Simulation summary

r2SCAN predicts that SrIrAuGa2 [P4/nmm] has a strontium electric field gradient (V_zz) of 1.71 ×10²¹ V/m², a strontium electric field gradient (EFG) asymmetry parameter of 0.00, a modulus of the strontium nuclear quadrupole coupling e²Qq/h of 12.6 MHz and a highest Sr NQR frequency of 2.11 MHz.
HSE06 predicts that CaCo3(P2O7)2 [P2_1/c] has a computed electronic band gap of 4.72 eV.
r2SCAN gives kappa-phase Hf9W4Ni a DOS at the Fermi level of 0.91 per eV per atom.
r2SCAN gives ruthenium-99 Mössbauer spectra of ScRuRhGa [F-43m] an isomeric shift of ruthenium referred to Ru metal of -0.52 mm/s and a Ru quadrupole interaction eQV_zz of 0.00 mm/s.
r2SCAN+rVV10 predicts that Tl4ZnCl6 [Cc] has a 6s orbital population per Tl atom (occupied states) of 1.9, a Tl 6s-band center vs. VBM (occupied states) of -3.13 eV, a 6p orbital population per Tl atom (occupied states) of 0.8, a 3d orbital population per Zn atom (occupied states) of 10, a Zn 3d-band center vs. VBM (occupied states) of -5.69 eV and a 3p orbital population per Cl atom (occupied states) of 5.5.
r2SCAN predicts that ZrIr6Al5 [Cmmm] has a real part of the relative permittivity at 633 nm of 4.5 and an imaginary dielectric function ε_2(633 nm) of 13.
r2SCAN predicts that Cu2Au3Al2 [Immm] has a computed electronic band gap of 0.00 eV.
r2SCAN gives Mg5InSn6 [Immm] an In 5s partial density of states at the Fermi level per eV per In atom of 0.15, an In 5p partial density of states at the Fermi level per eV per In atom of 0.23, a Sn 5s partial density of states at the Fermi level per eV per Sn atom of 0.070 and a Sn 5p partial density of states at the Fermi level per eV per Sn atom of 0.41.
r2SCAN gives Hf2ZrCo [Pnma] a bandgap calculated with spin–orbit coupling (SOC) of 0.00 eV.
r2SCAN+rVV10 gives ordered In0.5Ga0.5I [R-3m] a conduction-band effective mass of 0.29 m_e.
r2SCAN+U+rVV10 predicts that Cs2RbCu2Br6 [P-1] has a ΔH_f of -1.30 eV atom⁻¹.
r2SCAN predicts that CsAuSnSe3 [C2/m] has a r²SCAN energy gap without spin-orbit interaction of 1.36 eV.
r2SCAN+U predicts that SrLaCuAlO5 [Pbcm] has a strontium electric field gradient (V_zz) of -7.03 ×10²¹ V/m², a strontium electric field gradient (EFG) asymmetry parameter of 0.24, a modulus of the strontium nuclear quadrupole coupling e²Qq/h of 51.8 MHz, a highest Sr NQR frequency of 8.60 MHz, a lanthanum electric field gradient (V_zz) of -21.3 ×10²¹ V/m² and a lanthanum electric field gradient (EFG) asymmetry parameter of 0.09.
r2SCAN predicts that Sr2Ir5Si4 [Fmmm] has a 5d orbital population per Ir atom (occupied states) of 8.2, an occupied Ir 5d band center relative to the Fermi level of -3.36 eV, a 3p orbital population per Si atom (occupied states) of 2.8 and an occupied Si 3p band center relative to the Fermi level of -4.48 eV.
r2SCAN+rVV10 gives C6H8N4O2 [P2_1/c] a conduction-band density-of-states effective mass of 8.3 m_e, an effective conduction band density of states (300 K) of 6e+20 cm⁻³, an energy of the next conduction band above the lowest one of 0.00 eV, a m_h* of 2.4 m_e, a hole DOS mass m_dh of 3.7 m_e and a N_v at room temperature of 1.8e+20 cm⁻³.
HSE06 predicts that Ag2PbOsCl8 [P2/m] has a computed direct gap E_g^dir of 0.94 eV.
r2SCAN+U predicts that Sr2NiRuO6 [P4/mnc] has a DOS at the Fermi level of 0.46 per eV per atom.
r2SCAN predicts that NaLiBaSn [F-43m] has an atomic volume of 28.2 Å³/atom.
r2SCAN predicts that Ba4Pd3Ge [Pmm2] has a DOS at the Fermi level of 0.52 per eV per atom.
r2SCAN+rVV10 predicts that PdTeSe3 [P-1] has an E_above_hull of 69 meV atom⁻¹, a cohesive energy (E_coh) of 3.15 eV atom⁻¹, a density ρ of 5.83 g/cc and a ΔH_f (incl. SOC) of -0.135 eV atom⁻¹.
r2SCAN+U predicts that Cr3Ta8O24 [Pmm2] has a computed electronic band gap of 0.00 eV.
r2SCAN+rVV10 predicts that CsTl2TiBr8 [P2/m] has an atomic volume of 31.9 Å³/atom.
r2SCAN predicts that Y3RhGa3Ge2 [P-62m] has an yttrium electric field gradient (V_zz) of 2.20 ×10²¹ V/m², an yttrium electric field gradient (EFG) asymmetry parameter of 0.63, a rhodium electric field gradient (V_zz) of 3.91 ×10²¹ V/m², a rhodium electric field gradient (EFG) asymmetry parameter of 0.00, a gallium electric field gradient (V_zz) of -9.89 ×10²¹ V/m² and a gallium electric field gradient (EFG) asymmetry parameter of 0.20.
r2SCAN gives Ba6Au3O [Cmc2_1] an average atomic basin volume of barium from Bader analysis of 36.1 Å^3, an average atomic basin volume of gold from Bader analysis of 52.9 Å^3 and an average atomic basin volume of oxygen from Bader analysis of 19.9 Å^3.
r2SCAN+rVV10 shifted to the HSE06 gap gives KSmS2 [R-3m] (remark: 4f levels left out) a direct absorption onset at α = 1 μm⁻¹ of 3.75 eV, a computed absorption edge offset above E_g of 0.61 eV, a direct absorption onset at α = 10 μm⁻¹ of 3.85 eV, a direct absorption coefficient at 589 nm of 0.00 per μm and a limiting efficiency of a 0.5-micrometre-thick solar cell based on the direct absorption spectrum of 0.3 %.
r2SCAN+U gives Na2V3O5(PO4)2 [Pccn] a sodium electric field gradient (V_zz) of 0.80 ×10²¹ V/m², a sodium electric field gradient (EFG) asymmetry parameter of 0.72, a modulus of the sodium nuclear quadrupole coupling e²Qq/h of 2.01 MHz, a highest Na NQR frequency of 1.09 MHz, a phosphorus electric field gradient (V_zz) of 0.79 ×10²¹ V/m² and a phosphorus electric field gradient (EFG) asymmetry parameter of 0.71.
r2SCAN predicts that LiMnNpS4 [C2/c] has a minimum manganese–sulfur bond distance d_min of 2.41 angstrom, a minimum lithium–sulfur bond distance d_min of 2.44 angstrom and a minimum neptunium–sulfur bond distance d_min of 2.63 angstrom.
HSE06 predicts that CsNaBr2 [P4/nmm] has a computed direct gap E_g^dir of 5.43 eV and a bandgap calculated with spin–orbit coupling (SOC) of 5.24 eV.
r2SCAN gives Sc2CoSn2 [C2/m] a minimum cobalt–tin bond distance d_min of 2.51 angstrom and a minimum scandium–cobalt bond distance d_min of 2.78 angstrom.
HSE06 predicts that monoclinic yttrium borate has a computed electronic band gap of 7.19 eV.
r2SCAN gives SrCaNi10 [Pmmm] a net magnetic moment μ of 0.43 μ_B/atom.
r2SCAN predicts that Pd6Ag2Sn [C2/m] has an ε″ (interband, 3 eV) of 9.1 and an ε″ (interband, 5 eV) of 5.3.